First-principles data

At the r2SCAN level, a Zn atom (bonded to 4 O; 3.74 Å from the defect) at an O vacancy (charge 0; the missing O was bonded to 1 Ga and 2 Zn; nearest metals Ga at 1.5 Å, Zn at 1.5 Å, Zn at 2.1 Å, Ga at 3.2 Å and Zn at 3.4 Å) in amorphous gallium zinc oxide with an atomic Ga:Zn ratio of 1:2 (remark: not checked against measurements; a learned potential made the glass; with the core hole its sign may differ) shows an initial-state chemical shift of the Zn 1s binding energy from its mean in the defect-free film of 0.04 eV and an initial-state Zn 1s core-level binding energy shift relative to the same atom in the defect-free structure of -0.05 eV.

According to r2SCAN, a Zn atom (bonded to 5 O; to 4 O without the defect; 2.41 Å from the defect) at interstitial H (charge -1; as a hydroxyl; nearest metals Zn at 2.4 Å, Zn at 2.4 Å, Zn at 2.7 Å, Zn at 2.7 Å and Zn at 3.0 Å) in amorphous In-Zn oxide (In:Zn = 1:5) (remark: not checked against measurements; a learned potential made the glass; it may ionize in a larger cell; metals trap two of the electrons, and in HSE06 such forms are almost never as stable as charge +1; includes a lasting rearrangement of the glass; without the cell's charged background, about 0.2 eV higher per unit of positive charge; with the core hole its sign may differ) has an initial-state chemical shift of the Zn 1s binding energy from its mean in the defect-free film of -0.20 eV and an initial-state Zn 1s core-level binding energy shift relative to the same atom in the defect-free structure of 0.05 eV.

According to r2SCAN, a Zn atom (bonded to 4 O; 2.32 Å from the defect) at interstitial H (charge -1; as a hydroxyl; nearest metals Zn at 2.3 Å, Zn at 2.3 Å, Ga at 2.4 Å, Zn at 2.4 Å and Zn at 2.6 Å) in amorphous gallium zinc oxide with an atomic Ga:Zn ratio of 1:5 (remark: not checked against measurements; a learned potential made the glass; it may ionize in a larger cell; metals trap two of the electrons, and in HSE06 such forms are almost never as stable as charge +1; without the cell's charged background, about 0.2 eV higher per unit of positive charge; with the core hole its sign may differ) has an initial-state chemical shift of the Zn 1s binding energy from its mean in the defect-free film of 0.17 eV and an initial-state Zn 1s core-level binding energy shift relative to the same atom in the defect-free structure of 0.04 eV.

According to r2SCAN, a Zn atom (bonded to 5 O; to 4 O without the defect; 2.40 Å from the defect) at interstitial H (charge +1; as a hydroxyl; nearest metals Ga at 2.3 Å, Zn at 2.4 Å, Ga at 2.5 Å, Ga at 2.5 Å and Zn at 2.6 Å) in amorphous gallium zinc oxide with an atomic Ga:Zn ratio of 2:1 (remark: not checked against measurements; a learned potential made the glass; without the cell's charged background, about 0.2 eV higher per unit of positive charge; with the core hole its sign may differ) has an initial-state chemical shift of the Zn 1s binding energy from its mean in the defect-free film of -0.01 eV and an initial-state Zn 1s core-level binding energy shift relative to the same atom in the defect-free structure of 0.57 eV.

According to r2SCAN, a Zn atom (bonded to 4 O; to 5 O without the defect; 3.28 Å from the defect) at interstitial H (charge -1; as H on metal; nearest metals Zn at 1.6 Å, Zn at 1.7 Å, Zn at 2.8 Å, Zn at 2.8 Å and Ga at 2.9 Å) in amorphous InGaZnO_x (In/Ga/Zn molar ratio 1/3/6) (remark: not checked against measurements; a learned potential made the glass; usually not the lowest form at this charge; includes a lasting rearrangement of the glass; without the cell's charged background, about 0.2 eV higher per unit of positive charge; with the core hole its sign may differ) has an initial-state chemical shift of the Zn 1s binding energy from its mean in the defect-free film of 0.12 eV and an initial-state Zn 1s core-level binding energy shift relative to the same atom in the defect-free structure of -0.08 eV.

According to r2SCAN, a Zn atom (bonded to 4 O; 3.68 Å from the defect) at an O vacancy (charge +2; the missing O was bonded to 2 In and 2 Zn; nearest metals In at 2.4 Å, In at 2.5 Å, Zn at 2.5 Å, Zn at 2.9 Å and Zn at 2.9 Å) in amorphous indium zinc oxide with an atomic In:Zn ratio of 1:3 (remark: not checked against measurements; a learned potential made the glass; without the cell's charged background, about 0.2 eV higher per unit of positive charge; with the core hole its sign may differ) has an initial-state chemical shift of the Zn 1s binding energy from its mean in the defect-free film of -0.22 eV and an initial-state Zn 1s core-level binding energy shift relative to the same atom in the defect-free structure of -0.02 eV.

At the r2SCAN level, a Zn atom (bonded to 4 O; 3.55 Å from the defect) at an O vacancy with one H 2.6 Å away (charge -1; as H on metal; the missing O was bonded to 2 In and 2 Zn; the metals nearest to the vacant site are In at 1.6 Å, In at 2.0 Å, Zn at 2.2 Å, Zn at 2.3 Å and Ga at 3.4 Å) in amorphous InGaZnO4 of low density (5.24 g/cm³) (remark: not checked against measurements; a learned potential made the glass; metals trap two of the electrons, and in HSE06 such forms are almost never as stable as charge +1; without the cell's charged background, about 0.2 eV higher per unit of positive charge; with the core hole its sign may differ) shows an initial-state chemical shift of the Zn 1s binding energy from its mean in the defect-free film of 0.53 eV and an initial-state Zn 1s core-level binding energy shift relative to the same atom in the defect-free structure of 0.10 eV.

According to r2SCAN, a Zn atom (bonded to 3 O and 1 H; to 4 O without the defect; 1.70 Å from the defect) at an O vacancy holding one H (charge -1; as H on metal; the missing O was bonded to 5 Zn; nearest metals Zn at 1.8 Å, Zn at 1.9 Å, Zn at 2.1 Å, Zn at 2.2 Å and Zn at 2.3 Å) in amorphous indium zinc oxide with an atomic In:Zn ratio of 1:2 (remark: not checked against measurements; a learned potential made the glass; it may ionize in a larger cell; metals trap two of the electrons, and in HSE06 such forms are almost never as stable as charge +1; without the cell's charged background, about 0.2 eV higher per unit of positive charge; with the core hole its sign may differ) has an initial-state chemical shift of the Zn 1s binding energy from its mean in the defect-free film of 0.45 eV and an initial-state Zn 1s core-level binding energy shift relative to the same atom in the defect-free structure of 0.33 eV.

At the r2SCAN level, a Zn atom (bonded to 4 O; 2.86 Å from the defect) at an O vacancy (charge +2; the missing O was bonded to 4 Zn; nearest metals Zn at 1.9 Å, Zn at 2.2 Å, Zn at 2.4 Å, Zn at 2.7 Å and Zn at 2.9 Å) in amorphous InGaZnO_x (In/Ga/Zn molar ratio 1/1/2) (remark: not checked against measurements; a learned potential made the glass; without the cell's charged background, about 0.2 eV higher per unit of positive charge; with the core hole its sign may differ) shows an initial-state chemical shift of the Zn 1s binding energy from its mean in the defect-free film of 0.33 eV and an initial-state Zn 1s core-level binding energy shift relative to the same atom in the defect-free structure of 0.06 eV.

At the r2SCAN level, a Zn atom (bonded to 4 O; 3.96 Å from the defect) at an O vacancy (charge 0; the missing O was bonded to 2 Ga and 2 Zn; nearest metals Ga at 1.2 Å, Ga at 1.6 Å, Zn at 2.4 Å, Zn at 2.4 Å and Zn at 3.4 Å) in amorphous Ga-Zn oxide (Ga:Zn = 1:1) (remark: not checked against measurements; a learned potential made the glass; with the core hole its sign may differ) shows an initial-state chemical shift of the Zn 1s binding energy from its mean in the defect-free film of 0.34 eV and an initial-state Zn 1s core-level binding energy shift relative to the same atom in the defect-free structure of 0.66 eV.

At the r2SCAN level, a Zn atom (bonded to 5 O; 2.88 Å from the defect) at interstitial H (charge +1; as a hydroxyl; nearest metals Zn at 2.3 Å, In at 2.6 Å, Ga at 2.8 Å, Zn at 2.9 Å and Ga at 2.9 Å) in amorphous InGaZnO_x (In/Ga/Zn molar ratio 1/3/2) (remark: not checked against measurements; a learned potential made the glass; includes a lasting rearrangement of the glass; without the cell's charged background, about 0.2 eV higher per unit of positive charge; with the core hole its sign may differ) shows an initial-state chemical shift of the Zn 1s binding energy from its mean in the defect-free film of -0.68 eV and an initial-state Zn 1s core-level binding energy shift relative to the same atom in the defect-free structure of -0.05 eV.

At the r2SCAN level, a Zn atom (bonded to 5 O; 3.46 Å from the defect) at an O vacancy (charge +2; the missing O was bonded to 2 In and 1 Zn; nearest metals In at 2.3 Å, In at 2.5 Å, Zn at 2.8 Å, Ga at 2.9 Å and Ga at 3.0 Å) in amorphous InGaZnO_x (In/Ga/Zn molar ratio 2/1/3) (remark: not checked against measurements; a learned potential made the glass; without the cell's charged background, about 0.2 eV higher per unit of positive charge; with the core hole its sign may differ) shows an initial-state chemical shift of the Zn 1s binding energy from its mean in the defect-free film of -0.31 eV and an initial-state Zn 1s core-level binding energy shift relative to the same atom in the defect-free structure of -0.03 eV.

According to r2SCAN, a Zn atom (bonded to 4 O; 3.80 Å from the defect) at an O vacancy holding one H (charge +1; as H on metal; the missing O was bonded to 1 In and 3 Zn; nearest metals In at 1.8 Å, Zn at 2.1 Å, Zn at 2.3 Å, Zn at 3.1 Å and Zn at 3.3 Å) in amorphous indium zinc oxide with an atomic In:Zn ratio of 1:1 (remark: not checked against measurements; a learned potential made the glass; includes a lasting rearrangement of the glass; without the cell's charged background, about 0.2 eV higher per unit of positive charge; with the core hole its sign may differ) has an initial-state chemical shift of the Zn 1s binding energy from its mean in the defect-free film of 0.18 eV and an initial-state Zn 1s core-level binding energy shift relative to the same atom in the defect-free structure of 0.27 eV.